Simulation summary

* surface reaction cyclo[CH2CH2CH2CH2CH2]* → cyclo[CH2CH2CH2CH2CH]* + H* on a θ-CuAl2(001) surface terminated by Al: r²SCAN+rVV10//rev-vdW-DF2 (remark: not checked against measurements) ΔE_rxn (species adsorbed separately) 0.35 eV
* Se-decorated O vacancy near the interface of amorphous SiO2 on amorphous InGaZnO4 (interface model 2), 0.5 Å into the amorphous InGaZnO4 from interface 1: HSE06 (remark: one site in one model; the glass itself may hold the carrier; includes a wider rearrangement of the stack; this method missed its lab check) Et − Ev (+2/0), a-InGaZnO4 1.66 eV
* rhodium silicide [Pnma]: RPBE + Boltzmann transport (remark: the same calculation in r2SCAN missed its lab check) a-axis electron mean free path at 295 K, ρλ/ρph 3.98 nm, electron mean free path in the b direction at 295 K, as the ρλ product over the electron-phonon resistivity 5.96 nm, c-axis electron mean free path at 295 K, ρλ/ρph 4.36 nm, current-weighted electron MFP along a at 295 K 4.75 nm, electron mean free path along [010], weighted by contribution to the current, at 295 K 8.04 nm, current-weighted electron MFP along c at 295 K 4.67 nm
* gas-phase ion-pair formation e⁻ + MePO3H2 → CH3PO2OH⁺ (rearranged) + H⁻ + e⁻, parent molecule: methylphosphonic acid: B2GP-PLYP-D3(BJ)//ωB97X-D3(BJ) (remark: not checked against measurements) thermochemical reaction threshold ΔE(0 K) 11.97 eV
* Si(100)-(2×1):H with one H per dimer atom, reaction MoOF4 → MoOF4* (in which the surface's Si-H bond parts), 1.18 nm² cell: HSE06-D3(BJ)//r²SCAN+rVV10 (remark: r2SCAN+rVV10 missed its lab check on barriers; a higher saddle may lie on the way; a spin crossing wasn't calculated; an electron probably moves on adsorption; its electronic state is in doubt; the path was followed in a higher electronic state) transition-state energy relative to the adsorbed state 1.27 eV
* isolated slab with 5 metal-atom layers built from bulk P42/nmc Hf0.5Zr0.5O2 in the (101) orientation, indexed on a 3.6 × 3.6 × 5.2 Å cell, Hf and Zr in alternate planes, with 1 H2O taken up on each face per 45 Å² cell: one-shot HSE06 on r²SCAN+rVV10 orbitals and geometries (remark: the same calculation in r2SCAN+rVV10 missed its lab check) E_surf (mean of both faces, relative to the crystal and free H2O at 0 K) 0.61 J/m2, integral adsorption energy per H2O, starting from the uncovered film (negative for exothermic uptake) -1.614 eV
* a-InGaZnO4 at a low density of 5.24 g/cm³, Zn atom (bonded to 3 O; to 4 O without the defect; 3.32 Å from the defect) at interstitial H (charge -1; as a hydroxyl; nearest metals Ga at 2.5 Å, Ga at 2.7 Å, In at 2.7 Å, Ga at 3.3 Å and Zn at 3.3 Å): HSE06 on r²SCAN geometries (remark: such values missed their lab check; a learned potential made the glass; metals trap two of the electrons, and in HSE06 such forms are almost never as stable as charge +1; includes a lasting rearrangement of the glass) C_Q(⁶⁷Zn) -20.6 MHz
* gaseous YCl, name: yttrium monochloride: ωB97M-V without VV10//ωB97X-D3(BJ) permanent dipole moment 2.75 D